Simulation summary

| Compound | Space group | Functional | Wavelength (dip in reflectance) [nm] | Reflectance (dip in reflectance) [%] |
|---|---|---|---|---|
| SrCoZn$_{2}$Ga | P4/mmm, #123 | DFT (r2SCAN) | 480 | 48 |
| Ca$_{3}$RhGa$_{3}$Ge$_{2}$ | P-62m, #189 | DFT (r2SCAN) | 390 | 44 |
| CaPdAlGe2 | I-4m2 | DFT (r2SCAN) | 590 | 44 |
| Ca2Os3B5 | C2 | DFT (r2SCAN) | 700 | 35 |
| MgNiSn$_{2}$ | Cmmm, #65 | DFT (r2SCAN) | 580 | 54 |
| Sc2PtAg | Fm-3m | DFT (r2SCAN) | 470 | 22 |
| CaLa$_{2}$Pt$_{4}$Ga$_{3}$ | P-4m2, #115 | DFT (r2SCAN) | 410 | 37 |
| La4Bi2SbP | P2/m | r2SCAN+rVV10 | 610 | 32 |
| Ag$_{3}$Sn | Pm-3m, #221 | DFT (r2SCAN) | 510 | 54 |
| Sr$_{2}$Ir | C2/m, #12 | DFT (r2SCAN) | 560 | 39 |
| EuRuB | P4/nmm, #129 | r2SCAN+rVV10 | 610 | 29 |
| Hf$_{2}$Fe$_{3}$Co | R-3m, #166 | DFT (r2SCAN) | 420 | 51 |